Task: estimate the r2SCAN result for Li2CdZnAs2 (space group R3m).
Answer: direction-averaged hole mass m<sub>h</sub> (harmonic mean) 0.138 m₀

Q: What does r2SCAN give for monoclinic SnPbCaSrO₆ (space group #7)?
A: The direction-averaged hole mass m<sub>h</sub> (harmonic mean) is 2.982 m₀, the maximum zone-centre phonon frequency ω<sub>max</sub> of the modelled cell is 666.9 cm⁻¹ and the alloy formation enthalpy from the P21/c parent compounds Sr<sub>2</sub>PbSnO<sub>6</sub> and Ca<sub>2</sub>PbSnO<sub>6</sub> is 7.409 meV/atom.

Q: What does AM05 give for Na3Bi2SbTe6 (space group C2/m) (remark: doubtful)?
A: The direction-averaged hole mass m<sub>h</sub> (harmonic mean) is 0.856 m₀.

Q: What does r2SCAN give for Ag<sub>2</sub>BeSiS<sub>4</sub> (space group I-4)?
A: The direction-averaged hole mass m<sub>h</sub> (harmonic mean) is 0.944 m₀.

Q: What does PBEsol give for CdMg<sub>3</sub>O<sub>4</sub> (space group Imm2)?
A: The direction-averaged hole mass m<sub>h</sub> (harmonic mean) is 1.968 m₀, the Hill-averaged shear modulus G<sub>H</sub> is 46.07 GPa, the Hill-averaged Young's modulus is 123.2 GPa, the Poisson's ratio from the Hill-averaged bulk and shear moduli is 0.337 and the longitudinal wave velocity of the polycrystalline aggregate is 6.656 km/s.

Q: What does mTASK give for YAuTe2 (space group R-3m)?
A: The direction-averaged hole mass m<sub>h</sub> (harmonic mean) is 0.362 m₀.

Q: What does MS-PBEl give for Ag2CdSiS4 (space group Pmn21)?
A: The direction-averaged hole mass m<sub>h</sub> (harmonic mean) is 0.973 m₀.

Task: estimate the r²SCAN+D3(BJ) result for Y2LuAlS6 (space group R3).
Answer: direction-averaged hole mass m<sub>h</sub> (harmonic mean) 0.567 m₀

Task: estimate the LDA (VWN) result for Sc<sub>4</sub>SnSe<sub>7</sub> (space group P-3m1).
Answer: direction-averaged hole mass m<sub>h</sub> (harmonic mean) 0.628 m₀

Q: What does r2SCAN give for SrBaNa<sub>2</sub>P<sub>2</sub> (space group P-4m2)?
A: The direction-averaged hole mass m<sub>h</sub> (harmonic mean) is 1.211 m₀.

Q: What does LDA give for rock-salt NaBr (-2% [110] uniaxial strain)?
A: The direction-averaged hole mass m<sub>h</sub> (harmonic mean) is 0.919 m₀, the E<sub>strained</sub> − E<sub>unstrained</sub> is 1.047 meV/atom and the longitudinal stress in uniaxial tension (+) or compression (−) is -0.683 GPa.

Q: What does r2SCAN give for CdYCsBr<sub>6</sub> (space group P312) (remark: doubtful)?
A: The direction-averaged hole mass m<sub>h</sub> (harmonic mean) is 4.113 m₀.

Q: What does PBEsol give for Hg<sub>2</sub>MgS<sub>3</sub> (space group Imm2)?
A: The direction-averaged hole mass m<sub>h</sub> (harmonic mean) is 0.215 m₀, the Hill-averaged shear modulus G<sub>H</sub> is 16.30 GPa, the Hill-averaged Young's modulus is 44.77 GPa, the Poisson's ratio from the Hill-averaged bulk and shear moduli is 0.373 and the longitudinal wave velocity of the polycrystalline aggregate is 3.688 km/s.

Task: estimate the r²SCAN+rVV10 result for CdGe<sub>2</sub>Cl<sub>6</sub> (space group C2/m) (remark: doubtful).
Answer: direction-averaged hole mass m<sub>h</sub> (harmonic mean) 1.570 m₀

Task: estimate the r²SCAN+rVV10 result for ScGaInP<sub>3</sub> (space group P6<sub>3</sub>mc).
Answer: direction-averaged hole mass m<sub>h</sub> (harmonic mean) 0.376 m₀

Q: What does SCAN+rVV10 give for BaHN (space group Pnma) (remark: doubtful)?
A: The direction-averaged hole mass m<sub>h</sub> (harmonic mean) is 0.927 m₀.

Task: estimate the r²SCAN+D3(BJ)-ATM result for Rb3Na2I5 (space group Immm).
Answer: direction-averaged hole mass m<sub>h</sub> (harmonic mean) 1.107 m₀

Q: What does PBEsol give for AuCaSrSb (space group F-43m)?
A: The direction-averaged hole mass m<sub>h</sub> (harmonic mean) is 0.096 m₀, the Hill-averaged shear modulus G<sub>H</sub> is 24.37 GPa, the Hill-averaged Young's modulus is 62.29 GPa, the elastic constant C<sub>11</sub> is 93.27 GPa and the elastic constant C<sub>12</sub> is 23.46 GPa.

Task: estimate the LAK result for Ga<sub>3</sub>Cs<sub>3</sub>Sb<sub>2</sub>AsH<sub>3</sub> (space group R3) (remark: doubtful).
Answer: direction-averaged hole mass m<sub>h</sub> (harmonic mean) 0.151 m₀

Q: What does LDA give for Bi<sub>3</sub>RbCs<sub>2</sub>Te<sub>2</sub>SSe<sub>3</sub> (space group P1) (remark: doubtful)?
A: The direction-averaged hole mass m<sub>h</sub> (harmonic mean) is 0.847 m₀.

Q: What does r2SCAN give for AgYSe<sub>2</sub> (space group P2/m)?
A: The direction-averaged hole mass m<sub>h</sub> (harmonic mean) is 0.688 m₀.

Task: estimate the r2SCAN result for CsZnTlF4 (space group I4mm).
Answer: direction-averaged hole mass m<sub>h</sub> (harmonic mean) 1.666 m₀

Task: estimate the rev-vdW-DF2 result for Sr<sub>4</sub>As<sub>2</sub>ClBr (space group P2/m).
Answer: direction-averaged hole mass m<sub>h</sub> (harmonic mean) 0.560 m₀

Q: What does r2SCAN give for AlInCuLiS<sub>4</sub> (space group I-4)?
A: The direction-averaged hole mass m<sub>h</sub> (harmonic mean) is 1.228 m₀ and the maximum zone-centre phonon frequency ω<sub>max</sub> of the modelled cell is 423.9 cm⁻¹.